DFT results

1. bare α-quartz SiO2(0001), closed by siloxane bridges, reaction ZrCl4 → ZrCl3* + Cl* (dissociative adsorption), 1.44 nm² cell: HSE06-D3(BJ)//r2SCAN+rVV10 (remark: another bond may react more easily; may be largely strain; one edge is a state of the slab's back) calculated gap of the thin slab with its surface states (with the products adsorbed) 5.69 eV